DFT results

(Sc, Mo) co-doped monoclinic HfO₂ (P21/c) with 6.25% Sc and 3.12% Mo on the cation sites (stress-free, one quasi-random Hf29Sc2MoO64 cell) was studied in HSE06 on r2SCAN+rVV10 geometries (remark: not checked against measurements), where its highest filled level relative to the polar Pca21 phase's (aligned at the anions) equals 0.04 eV and its lowest empty level relative to the polar Pca21 phase's (aligned at the anions) equals -0.10 eV.
tetragonal (P42/nmc) Hf0.5Zr0.5O2 with Mg on 3.12% of the cation sites and W on 3.12% of the cation sites (stress-free, one quasi-random Hf15Zr15MgWO64 cell) was studied in HSE06 on r2SCAN+rVV10 geometries (remark: not checked against measurements), where its highest filled level relative to the polar Pca21 phase's (aligned at the anions) equals -0.16 eV and its lowest empty level relative to the polar Pca21 phase's (aligned at the anions) equals 0.23 eV.